trigonal MnO$_{6}$PtTe in No. 163 by r²SCAN+U → K$_{0}$ 134 GPa
orthorhombic BaCaSn in No. 62, temperature: 900, bands: hse06, carriers: electrons, doping: 19 by AMSET without the carriers' screening of phonons (r²SCAN's bands fitted to HSE06's, with spin-orbit coupling) → n-type carrier mobility at 900 K computed with AMSET 26 cm²/(V s), electron mobility μ$_{e}$ at 900 K along the second-highest-mobility axis (AMSET) 14 cm²/(V s), Fröhlich scattering fraction for electrons in the impurity-free crystal at 900 K 94 %, electron POP scattering rate at 900 K (undoped crystal) 156.9 per ps, electron drift mobility μ computed using AMSET at a carrier density of 10¹⁹ cm⁻³ and 900 K 25 cm²/(V s), electron conductivity σ$_{n}$ at 900 K (10¹⁹ electrons/cm³, AMSET) 44 S/cm